Calculated properties

Calculations on a surface W atom (bonded to 10 W, and to N of the adsorbate; level with the adsorbate-free surface's top heavy atom) beside reacted trisilylamine (split into H8NSi3 (on W) and H (on W)) on bare W(110) (coverage 0.88 per nm²) with r2SCAN on r2SCAN+rVV10 geometries (remark: other products may be lower) yield a W Bader charge (ground state) of 0.33 e and a Bader atomic charge q(W) in the core-hole final state, hole charge counted of -0.32 e.